GeSc2SeS3 (space group Imm2, No. 44) was studied in LDA (remark: doubtful: it includes the strain energy of another functional's geometry), where its energy of mixing from GeSc2Se4 and GeSc2S4 in the I-4m2 structure equals 23.12 meV/atom.